Calculations on the (100) surface plane of Mn2Te3O8 (C2/c) with r²SCAN+U yield a surface formation energy of 0.45 J/m^2.

Calculations on the (20-1) surface of Zr2ZnAs (P21/m) with r2SCAN meta-GGA yield a surface formation energy of 1.64 J/m^2.

With r2SCAN meta-GGA, we obtain for the (10-12) surface of hexagonal MnNiGa (P63/mmc) a surface formation energy of 1.56 J/m^2.

Calculations on the (11-20) surface plane of wurtsalt ZnZrN2 with r2SCAN meta-GGA yield a surface formation energy of 1.60 J/m^2.

With r²SCAN+rVV10, we obtain for the (210) surface of Rb2MoS4 (Pnma) a surface formation energy of 0.26 J/m^2.

With r2SCAN meta-GGA, we obtain for the (211) surface of Ni2TaGa (Fm-3m) (no spin) a surface formation energy of 2.27 J/m^2.

With r2SCAN meta-GGA, we obtain for the (001) surface plane of ZrGe (Pnma) a surface formation energy of 1.41 J/m^2.

With r2SCAN meta-GGA, we obtain for the (221) surface of MnCu3 (Pm-3m) a surface formation energy of 1.64 J/m^2.